Simulation summary

crystal  space group  system  method  remark  result
CaKNaSn  F-43m  -  TASK  -  harmonic mean of the directional hole effective masses 0.518 m_0
Ba3Sr5Ge16  Pm  -  DFT-r2SCAN  -  harmonic mean of the directional hole effective masses 0.367 m_0
Ca4S3Se2Sr2Te  C2  -  r²SCAN+D3(BJ)  -  harmonic mean of the directional hole effective masses 0.500 m_0
ordered Mg0.25Zn1.75SO  Cm  -  r²SCAN+D4  doubtful  harmonic mean of the directional hole effective masses 0.570 m_0
ordered Ge0.5Si0.5S2  I-4  -  AM05  -  harmonic mean of the directional hole effective masses 1.212 m_0
MgGeN2  R3m  -  r²SCAN+D3(BJ)  doubtful  harmonic mean of the directional hole effective masses 0.586 m_0
Cl2Se2Ti  P-1  -  HLE17  -  harmonic mean of the directional hole effective masses 2.354 m_0
MgP2Sn2  Cmc2_1  -  DFT-r2SCAN  -  harmonic mean of the directional hole effective masses 0.303 m_0; Hill-averaged shear modulus GH 20.08 GPa; Hill-averaged Young's modulus 49.45 GPa; ν (Hill average) 0.231; speed of sound (longitudinal, polycrystalline) 3.662 km s⁻¹
CsTeTl  P3m1  -  DFT-PBEsol  -  harmonic mean of the directional hole effective masses 0.880 m_0; Hill-averaged shear modulus GH 5.40 GPa; Hill-averaged Young's modulus 14.44 GPa; single-crystal elastic constant C11 24.11 GPa; single-crystal elastic constant C12 9.28 GPa; single-crystal elastic constant C13 12.78 GPa
Br6CdIrRb  P312  -  DFT (LDA)  doubtful  harmonic mean of the directional hole effective masses 2.020 m_0
AgAlGeS4  I-4  -  DFT (LDA)  -  harmonic mean of the directional hole effective masses 1.344 m_0
BiCo4Ga2Nb4Sb  I-4  -  DFT-PBEsol  -  harmonic mean of the directional hole effective masses 0.564 m_0; Hill-averaged shear modulus GH 86.77 GPa; Hill-averaged Young's modulus 223.2 GPa; highest zone-center phonon frequency of the computed cell 292.4 1/cm; mixing enthalpy with respect to I-42d Nb2Co2GaSb and I-42d Nb2Co2GaBi 1.777 meV/atom; ν (Hill average) 0.286
Ga2GeS  I-42d  -  GAM  doubtful: the gap is so narrow that the bands may be inverted  harmonic mean of the directional hole effective masses 0.066 m_0
Cu3NbSe3Te  R3m  -  r²SCAN+D3(BJ)-ATM  -  harmonic mean of the directional hole effective masses 0.524 m_0
FeSeTe  Pmn2_1  -  mTASK  -  harmonic mean of the directional hole effective masses 0.511 m_0
BaBiO6Ta  P312  -  PBEsol+U  -  harmonic mean of the directional hole effective masses 2.059 m_0
Ag2S2Se2SiZn  Pc  -  DFT-PBEsol  doubtful  harmonic mean of the directional hole effective masses 0.866 m_0
Br4GaHgSnTl  Cm  -  DFT-r2SCAN  -  harmonic mean of the directional hole effective masses 0.607 m_0
Cs2CaBr2I2  I4/mmm  -  DFT-r2SCAN  doubtful  harmonic mean of the directional hole effective masses 1.852 m_0
AcLu3O4Se2  Cm  -  DFT-r2SCAN  -  harmonic mean of the directional hole effective masses 0.789 m_0; highest zone-center phonon frequency of the computed cell 528.6 1/cm; mixing enthalpy with respect to P-3m1 Ac2O2Se and P-3m1 Lu2O2Se 70.35 meV/atom
HKSe  I4mm  -  GLLB-SC  -  harmonic mean of the directional hole effective masses 1.216 m_0
ordered Al0.5In0.5NbO4  Cm  -  DFT-r2SCAN  -  harmonic mean of the directional hole effective masses 2.741 m_0; Hill-averaged shear modulus GH 57.38 GPa; Hill-averaged Young's modulus 155.4 GPa; highest zone-center phonon frequency of the computed cell 939.8 1/cm; mixing enthalpy with respect to C2/m AlNbO4 and C2/m InNbO4 50.94 meV/atom; ν (Hill average) 0.354
Br2CdO2Sn2  C2/m  -  r²SCAN+rVV10  -  harmonic mean of the directional hole effective masses 1.051 m_0
BaNb2O8Ti  P-3m1  -  DFT-r2SCAN  doubtful  harmonic mean of the directional hole effective masses 3.663 m_0
AlNbO4  F-43m  -  DFT-PBEsol  doubtful  harmonic mean of the directional hole effective masses 2.344 m_0
Cs2I4S  I4/mmm  -  HISS  doubtful  harmonic mean of the directional hole effective masses 1.267 m_0
Ga3Li3PdPt2Zr3  Imm2  -  DFT-PBEsol  doubtful  harmonic mean of the directional hole effective masses 0.794 m_0
ordered Na0.5Li0.5CaAs0.5P0.5  Pmm2  SL with (m, n) = (1, 1)  r²SCAN+D3(BJ)  doubtful  harmonic mean of the directional hole effective masses 2.616 m_0
Al2Au3RhS6  C2/m  -  DFT-PBEsol  -  harmonic mean of the directional hole effective masses 0.600 m_0; Hill-averaged shear modulus GH 33.75 GPa; Hill-averaged Young's modulus 90.52 GPa; highest zone-center phonon frequency of the computed cell 447.3 1/cm; mixing enthalpy with respect to R-3m AuRhS2 and R-3m AuAlS2 -34.08 meV/atom; ν (Hill average) 0.341
CaMo2O4  I4_1/amd  -  DFT-r2SCAN  -  harmonic mean of the directional hole effective masses 0.853 m_0; largest atomic spin magnetic moment 1.676 μB
Sr4Sb3AsH4  Cm  -  DFT-HSE06  -  harmonic mean of the directional hole effective masses 0.243 m_0; mixing enthalpy with respect to P21/m SrAsH and P21/m SrSbH 9.852 meV/atom
Br5ClSn2Sr  Cm  -  DFT-PBEsol  doubtful  harmonic mean of the directional hole effective masses 1.694 m_0